Crystal & Symmetry & Method & Remark & Highest zone-center phonon frequency [cm⁻¹] \\
\hline
RuSi & Pnma & HSE06 & without LO-TO splitting & 443 \\
CaRh$_3$Sn$_2$ & P6mm & PET-OMat-S (machine-learned potential) & without LO-TO splitting & 232 \\